At the rev-vdW-DF2 level, HCO adsorbed on the Ir(111) surface with 1.9 preadsorbed EtCp ligands per nm² (1.61 nm² cell) shows a shortest bond from adsorbate C to surface Ir of 1.94 Å, a shortest bond from adsorbate O to surface Ir of 2.20 Å, a C-H bond length within the adsorbate of 1.11 Å and a C-O bond length within the adsorbate of 1.27 Å.
According to rev-vdW-DF2, CH2 adsorbed on Si-terminated IrSi(011) (axes b < a < c) precovered with 8.9 CH3 per nm² (1.57 nm² cell) (remark: the layer has a lower arrangement that the search missed) has a shortest bond from adsorbate C to surface Ir of 2.08 Å and a longest C-H bond length within the adsorbate of 1.10 Å.